At the GGA-PBEsol level, the (11-20) facet of GdLaO3 (P3m1, No. 156) (5.7 Å thin film) shows a conduction band minimum below the vacuum level of 1.43 eV. According to PET-MAD-S 1.6 (machine-learned potential), the (100) facet of ordered Zr0.8Ti0.2C (C2/m, No. 12) (19.0 Å thin film) has an E_surf of 3.85 J/m^2. At the revPBE level, the (10-10) facet of Ti3CN2 (P-3m1, No. 164) (7.8 Å thin film) (remark: doubtful: it includes the strain energy of another functional's geometry) shows an E_surf of 2.97 J/m^2. According to GGA-PBE, the (110) surface of Co2FeSi (Fm-3m) (6.0 Å film) has a mean distance to the closest neighbouring atom of 2.387 angstrom, a film thickness (nucleus to nucleus) of 4.070 angstrom and a minimum interatomic distance of 2.339 angstrom. According to r²SCAN, a Cd atom occupying an In lattice site (next to 3 N) in In3GaN3As (Pm, No. 6) (16.7% Cd doping) has a length of lattice vector a of 6.185 angstrom, a unit cell dimension b of 3.454 angstrom, a length of lattice vector c of 6.371 angstrom, an average nearest-neighbor distance at the 3-coordinate dopant site of 2.231 angstrom and a ΔV_atom/V_atom of -0.927 %. At the PBE+D3(BJ) level, the (111) facet of diamond-cubic Ge (Fd-3m, No. 227) (slab thickness 9.8 Å, H-passivated) (remark: doubtful: it includes the strain energy of another functional's geometry) shows an excess energy per unit surface area vs. the bulk and free H2 molecules of 0.432 J/m^2. According to SevenNet-l3i5 (machine-learned potential), K4HfCS6 (Imm2) has a formation energy per atom of -0.98 eV/atom. According to rigid-ion Morse (force field), the (110) surface of thortveitite (Sc2Si2O7) (C2/m) (10.1 Å film) has an E_surf of 1.15 J/m^2. At the r2SCAN+rVV10 level, the (010) facet of PdAuSn8 (C222, No. 21) (11.5 Å thin film) shows an E_surf of 0.58 J/m^2. At the GGA-PBE level, InSb (P3m1) shows a length of lattice vector a of 4.681 angstrom and a length of lattice vector c of 7.708 angstrom. At the GGA-PBEsol level, the (100) facet of ordered Mg0.2Cd0.2Zn0.6Se (Imm2, No. 44) (8.2 Å thin film) shows a conduction band minimum below the vacuum level of 3.98 eV. According to r²SCAN, VO2(B) (C2/m) has a N(E) within ~0.4 eV of E_F of 0.351 states/eV per atom, a spin polarization near the Fermi level of 99.98 % and a largest local spin magnetic moment μ_spin of 0.952 Bohr magnetons. According to GGA-PBE, ordered LaMg0.25Zn0.75 (Im-3m, No. 229) has a density ρ of 5.822 g/cm³, a mean distance to the closest neighbouring atom of 3.300 angstrom, a length of lattice vector a of 7.621 angstrom, an average distance from Zn to its 8 nearest neighbors of 3.300 angstrom and an average distance from Mg to its 8 nearest neighbors of 3.300 angstrom. According to MACE-MPA-0 (machine-learned potential), the (0001) facet of WRh3 (P6_3/mmc, No. 194) (4.3 Å thin film) has an E_surf of 2.21 J/m^2. According to DFT-LDA, an atomically thin sheet of ZrPtSe4 (P2/m, No. 10) (3-layer) (remark: doubtful: the cells may differ in a second way, such as a distortion that only some of them made, so their differences needn't come from the stated change) has a conduction band minimum below the vacuum level of 5.21 eV. According to WC, an atomically thin sheet of Nb2SnPtS8 has a N(E) within ~0.4 eV of E_F of 0.438 states/eV per atom. According to HSE, the (10-10) facet of InAlO3 (P6_3/mmc, No. 194) (5.6 Å thin film) has a conduction band minimum below the vacuum level of 4.01 eV. According to PET-OMAD-S (machine-learned potential), Nb2WCN2 (P3m1, No. 156) (remark: without LO-TO splitting) has an ω_max(Γ) of 709 1/cm. At the GFN1-xTB (tight binding) level, Ge3C (P-3m1, No. 164) shows a N(E) within ~0.4 eV of E_F of 0.107 states/eV per atom. According to DFT-LDA, Zn2Al3 (P-1) has a calculated energy band gap of 0.00 eV. According to PBE0@PBE, the (11-20) facet of Y2O2Se (P-3m1, No. 164) (7.7 Å thin film) has a conduction band minimum below the vacuum level of 1.55 eV. According to GGA-PBE, ordered In0.6Al0.4Sb (Imm2, No. 44) has a length of lattice vector a of 4.575 angstrom, a unit cell dimension b of 22.84 angstrom, a length of lattice vector c of 6.466 angstrom, a density ρ of 4.950 g/cm³, a mean distance to the closest neighbouring atom of 2.751 angstrom and an average distance from In to its 4 nearest neighbors of 2.859 angstrom. At the r²SCAN level, the (110) facet of zincblende AlAs (10.1 Å thin film) shows a conduction band minimum below the vacuum level of 4.49 eV. Experiment gives AlAs (zincblende, F-43m) an electron affinity of 3.5 eV (298 K). According to GGA-PBEsol, the (010) surface of VGeO4 (Cmmm) (9.7 Å film) has an E_surf of 0.66 J/m^2.